DFT results

TiNb4In (Amm2) by r²SCAN (remark: doubtful: it includes the strain energy of another functional's geometry) => enthalpy of formation 0.0 eV atom⁻¹
CaMnAsH (P4/nmm) by SevenNet-l3i5 (machine-learned potential) => enthalpy of formation -0.5 eV atom⁻¹
SrSbO2Cl (P21/m) by PBEsol => enthalpy of formation -2.2 eV atom⁻¹
FeCoNi₂ (P4/mmm) by HSE06 => enthalpy of formation -0.2 eV atom⁻¹
Hf2Fe3As2 (R3m) by PBEsol => enthalpy of formation -0.5 eV atom⁻¹
Ta₂Co (I4/mcm) by optPBE-vdW (remark: doubtful: it includes the strain energy of another functional's geometry) => enthalpy of formation -0.2 eV atom⁻¹
Mn2Co4AlGe (P4/mmm), 1 + 1 superlattice by r²SCAN => enthalpy of formation -0.3 eV atom⁻¹
HfPb₂ (Cmcm) by r²SCAN => enthalpy of formation 0.1 eV atom⁻¹
ZrNi2SiGe (I4mm), 3 + 3 superlattice by r2SCAN-L (remark: doubtful: it includes the strain energy of another functional's geometry) => enthalpy of formation -0.6 eV atom⁻¹
AgHgGa₂O₄ (P6̄m2) by HSE06 (remark: doubtful: it includes the strain energy of another functional's geometry) => enthalpy of formation -1.2 eV atom⁻¹
DyCuOTe (P4/nmm) by r2SCAN-L (remark: doubtful: it includes the strain energy of another functional's geometry) => enthalpy of formation -1.9 eV atom⁻¹
V10PtRh (Pmma), 2 + 2 superlattice by PBEsol => enthalpy of formation -0.3 eV atom⁻¹